## C₁₇CsNb₃₀O₆ (C2/m)
r2SCAN meta-GGA results
V/N: 14.1 Å^3/atom

## Rh₆VZn₅ (Cmmm)
r2SCAN meta-GGA results
V/N: 13.3 Å^3/atom